First-principles data

lutetium titanium oxide (Lu2Ti2O7) (#12); DFT (PBEsol); volume per atom: 14.0 Å3/atom
CaMgAu2 (P4/mmm); DFT (PBEsol); formation energy per atom: -0.67 eV atom⁻¹
lead cadmium sulfide (Pb4CdS5) (#87); DFT (r2SCAN); hole conductivity effective mass (directional harmonic mean): 0.356 mₑ
cobalt silver carbide (Co3AgC) (#221); HSEsol (remark: doubtful); incompressibility: 185 GPa
Fe3Ga intermetallic (#71), +1% uniaxial deformation along [010]; PBEsol+SOC; computed band gap: 0.00 eV
YSbO3 (#160); DFT (PBEsol); formation energy per atom: -2.50 eV atom⁻¹
yttrium scandium oxide (YSc3O8) (#8); MACE-MPA-0 (machine-learned potential) (remark: without LO-TO splitting); ω_max(Γ): 865 cm⁻¹
CdZnSnSe4 (I-4), +1% biaxial strain in the (001) plane; DFT (r2SCAN); computed minimum direct band gap: 1.319 eV
Ru5Cu3 intermetallic (#187), with the lattice vectors of Ru5Pt3; r2SCAN-L; DOS within ~0.2 eV of EF: 0.837 states/eV per atom
Ta2AsP (Pmc21); HISS; volume per atom: 16.7 Å3/atom
Ba2BN2I (#166); DFT (PBEsol); lowest q = 0 optical phonon frequency ν_opt (minus sign if imaginary): 36.75 cm⁻¹; direction-averaged optical dielectric constant: 4.162; Tr(κL)/3 at room temperature: 2.532 W/mK; κ_lat ⊥ c at room temperature: 3.117 W/mK; c-axis phonon thermal conductivity κph at room temperature: 1.363 W/mK; lattice thermal conductivity (κxx + κyy + κzz)/3 at room temperature with one isotope per element: 2.537 W/mK
TaRuIrCo intermetallic (#47); hybrid DFT (HSE06); DOS within ~0.2 eV of EF: 0.445 states/eV per atom; mean magnitude of the group velocity on the Fermi surface: 6.384 10⁵ m/s
cadmium nitride (Cd3N2) (#12), with the lattice vectors of Ca3N2; DFT (r2SCAN); lowest q = 0 optical phonon frequency ν_opt (minus sign if imaginary): -103.7 cm⁻¹
Si5C3 (#160), +1% uniaxial deformation along [0001]; MACE-MPA-0 (machine-learned potential) (remark: without LO-TO splitting); ω_max(Γ): 664 cm⁻¹
CsRb3Sr2Ca2As4 (#42), at 0.5 GPa; optB88-vdW; volume per atom: 37.2 Å3/atom
Rb2SICl3Br2 (Fmm2); DFT (r2SCAN) (remark: doubtful); hole conductivity effective mass (directional harmonic mean): 1.046 mₑ